Calculated properties

Calculations on F-43m BN(110) on Fm-3m CoSi2(110) with r2SCAN+rVV10 (remark: this method missed its lab check) yield a normal component of the film's electronic dielectric tensor of 4.48.

With r2SCAN+rVV10, we obtain for HfO$_2$(10$\bar{1}$) [P2$_1$/c] deposited on Ir(100) [Fm$\bar{3}$m] (remark: this method missed its lab check) a normal component of the film's electronic dielectric tensor of 4.43.

With r2SCAN+rVV10, we obtain for ZrO$_2$(100) [P4$_2$/nmc] (distorted by relaxation) deposited on TiC(100) [Fm$\bar{3}$m] (remark: this method missed its lab check) a normal component of the film's electronic dielectric tensor of 5.27.

With r2SCAN+rVV10, we obtain for Nb$_2$O$_5$(100) [C2/c] deposited on WN(0001) [P$\bar{6}$m2] (remark: this method missed its lab check) a normal component of the film's electronic dielectric tensor of 5.79.

Calculations on LiTaO$_3$(11$\bar{2}$0) [R3c] deposited on TiN(100) [Fm$\bar{3}$m] with r2SCAN+rVV10 (remark: this method missed its lab check) yield a normal component of the film's electronic dielectric tensor of 4.70.

Calculations on HfSiO$_4$(101) [I4$_1$/amd] deposited on IrO$_2$(100) [P4$_2$/mnm] with r2SCAN+rVV10 (remark: this method missed its lab check) yield a normal component of the film's electronic dielectric tensor of 3.78.

Calculations on HfO$_2$(010) [Pbca] deposited on ZrN(100) [Fm$\bar{3}$m] with r2SCAN+rVV10 (remark: this method missed its lab check) yield a normal component of the film's electronic dielectric tensor of 4.88.

Calculations on HfO$_2$(100) [Pca2$_1$] deposited on TiC(100) [Fm$\bar{3}$m] with r2SCAN+rVV10 (remark: this method missed its lab check) yield a normal component of the film's electronic dielectric tensor of 4.64.